Calculated properties

| crystal | space group | system | theory | remark | result |
|---|---|---|---|---|---|
| hexagonal SnVS2Se2 | #187 | 6 GPa | r2SCAN+rVV10 | - | Fermi-level density of states 0.212 states/eV per atom; degree of spin polarisation around EF -19.38 %; largest local spin magnetic moment μ_spin 1.059 μB |
| Ba2CuTe3 | P-6 | at 2 GPa | GGA-PBE | doubtful | Fermi-level density of states 1.503 states/eV per atom |
| tetragonal zirconium niobium nitride ZrNbN2 | #141 | (001) in-plane biaxial strain of +3% | DFT-LDA | - | Fermi-level density of states 0.459 states/eV per atom; average in-plane normal stress (+ tensile, − compressive) 18.70 GPa |
| HfTiGe2 | P21/m | - | PBEsol+D3(BJ) | - | Fermi-level density of states 0.182 states/eV per atom |
| trigonal PbZnSeTe | #156 | lattice parameters set to ZnHgSeTe values | WC | - | Fermi-level density of states 0.051 states/eV per atom |
| cubic intermetallic Ti3Ag | #221 | - | r²SCAN | - | Fermi-level density of states 2.129 states/eV per atom; mean magnitude of the group velocity on the Fermi surface 1.422 10⁵ m/s; arithmetic mean of the Voigt and Reuss shear moduli 11.64 GPa; VRH-averaged elastic modulus E 33.83 GPa; stiffness matrix element C11 155.4 GPa; stiffness matrix element C12 104.5 GPa |
| orthorhombic tungsten molybdenum oxide WMoO4 | #65 | under uniaxial strain of -0.75% in the [010] direction | r²SCAN | - | Fermi-level density of states 0.287 states/eV per atom; strain energy per atom 1.314 meV per atom; uniaxial stress (tension positive) -4.965 GPa |
| orthorhombic barium monogermanide | #63 | under uniaxial strain of +2% in the [001] direction | r²SCAN | - | Fermi-level density of states 0.222 states/eV per atom |
| trigonal Sn2NbS3Se3 | #156 | (0001) in-plane biaxial strain of -3% | r2SCAN+rVV10 | - | Fermi-level density of states 0.250 states/eV per atom |
| trigonal Ga2Ge2Se2S3 | #156 | - | r2SCAN+rVV10 | - | Fermi-level density of states 0.067 states/eV per atom |
| rhombohedral lithium tungsten oxide LiWO2 | #166 | - | GGA-PBE | - | Fermi-level density of states 0.208 states/eV per atom; mean magnitude of the group velocity on the Fermi surface 8.217 10⁵ m/s |
| cubic zirconium nitride | #225 | 9 GPa | WC | - | Fermi-level density of states 0.324 states/eV per atom; mean magnitude of the group velocity on the Fermi surface 10.46 10⁵ m/s |
| tetragonal bismuth scandium titanium oxide Bi2ScTiO6 | #87 | - | GGA-PBE | - | Fermi-level density of states 0.339 states/eV per atom |
| trigonal intermetallic AuAg2In | #156 | ε_biax = +2.4% in the (11-20) plane, all other strains zero | GGA-PBE | doubtful | Fermi-level density of states 0.295 states/eV per atom; mean magnitude of the group velocity on the Fermi surface 9.314 10⁵ m/s; strain energy per atom 10.43 meV per atom |
| hexagonal tin molybdenum selenide SnMoSe4 | #187 | 6 GPa | r²SCAN | - | Fermi-level density of states 0.280 states/eV per atom |
| hexagonal intermetallic RhSn | #194 | lattice parameters set to PtSn values | GGA-PBE | - | Fermi-level density of states 0.500 states/eV per atom; mean magnitude of the group velocity on the Fermi surface 6.236 10⁵ m/s |